Simulation summary

PdTiGe [No. 186] by r2SCAN meta-GGA => Pd quadrupolar coupling magnitude 4.15 MHz, highest NQR transition frequency for Pd 1.13 MHz, Vzz(Ge) 6.54 ×10²¹ V/m², electric field gradient asymmetry η at the germanium nucleus 0.05, Ge quadrupolar coupling magnitude 31.0 MHz, highest NQR transition frequency for Ge 5.16 MHz
SnNi₈Fe₂ [No. 12] by r2SCAN meta-GGA => average Bader volume per Fe atom 10.4 Å3, average Bader volume per Ni atom 11.4 Å3, average Bader volume per Sn atom 15.0 Å3
Cu₃YPb₂Ba₂O₈ [No. 17] by r2SCAN meta-GGA => volume 15.3 Å3/atom
Ag₂ZrMg [No. 123] by r2SCAN meta-GGA => density of electronic states at εF 0.56 per eV per atom
RaSiH₆ [No. 166] by r2SCAN meta-GGA => calculated spin-orbit-corrected direct band-gap energy 3.31 eV
BiZnAg [No. 12] by r²SCAN+rVV10 => second-order elastic constant C44 20.5 GPa, second-order elastic constant C55 19.2 GPa, second-order elastic constant C66 21.7 GPa, second-order elastic constant C15 11.5 GPa, second-order elastic constant C25 -8.2 GPa, second-order elastic constant C35 -5.9 GPa
Ga₂V₅Nb [No. 55] by r2SCAN meta-GGA => average Bader volume per Nb atom 16.5 Å3, average Bader volume per V atom 12.4 Å3, average Bader volume per Ga atom 17.2 Å3
Ga₂Au₅Cu₂ [No. 12] by r2SCAN meta-GGA => shear modulus of elasticity 21.0 GPa, E 59.5 GPa, Poisson ratio 0.42, theoretical density 14.2 g/cm^3, bulk modulus (K) 122 GPa, elastic anisotropy index Aᵁ 5.4
Ti2Cr3Si [P63/mmc] by r2SCAN meta-GGA => unscreened plasma energy of the conduction electrons 3.71 eV, minimum unscreened ħω_p over polarizations 3.64 eV, lowest bulk plasmon energy 20.17 eV, plasmonic quality factor −ε1/ε2 at 633 nm 0.03, solar absorptance of an opaque sample 37 %, VLT (10 nm film) 14 %
VCr3Rh4 [I4/mmm] by r2SCAN meta-GGA => formation energy from the elements -0.21 eV/atom
VFeLi₄Te₂O₁₂ [No. 1] by r²SCAN+U => energy above the ground-state hull 47 meV/atom, theoretical density 4.92 g/cm^3, SOC-corrected formation energy -1.815 eV/atom
Zn₂Ca₂Sr₃ [No. 12] by r2SCAN meta-GGA => mean net atomic charge of Sr from Bader analysis 1.03 e, mean net atomic charge of Ca from Bader analysis 0.93 e, mean net atomic charge of Zn from Bader analysis -2.47 e
ZnIrMnTa [No. 119] by r2SCAN meta-GGA => d(log moment)/d(log volume) 0.75, bulk modulus (K) 194 GPa
Sb₃O₄Cl [No. 13] by r2SCAN meta-GGA => shear modulus of elasticity 17.6 GPa, E 45.8 GPa, Poisson ratio 0.30, theoretical density 5.26 g/cm^3, bulk modulus (K) 37.6 GPa, elastic anisotropy index Aᵁ 1.3
IrCoZr₂As₂ [No. 6] by r2SCAN meta-GGA => calculated smallest direct band-gap energy Eg,dir 1.36 eV, bandgap calculated with spin–orbit coupling (SOC) 1.11 eV
Al₂RhNiLa [No. 129] by r2SCAN meta-GGA => calculated band gap Eg 0.00 eV